Simulation summary

r2SCAN predicts that rhombohedral Mg2Co3Sb (space group R-3m, No. 166) has a Co-site μ_spin magnitude (incl. SOC) of 1.63 Bohr magnetons.
r2SCAN gives TaMnRu2 (space group Fm-3m) a Mn-site μ_spin magnitude (incl. SOC) of 3.82 Bohr magnetons and a Ru-site μ_spin magnitude (incl. SOC) of 0.25 Bohr magnetons.
r2SCAN predicts that hexagonal HfVInC (space group P-6m2, No. 187) has a V-site μ_spin magnitude (incl. SOC) of 0.75 Bohr magnetons.
r2SCAN predicts that Hf2CrZn (space group P4/mmm) has a Hf-site μ_spin magnitude (incl. SOC) of 0.21 Bohr magnetons, a Cr-site μ_spin magnitude (incl. SOC) of 2.16 Bohr magnetons and a total ms (with SOC) of 1.50 μB per formula unit.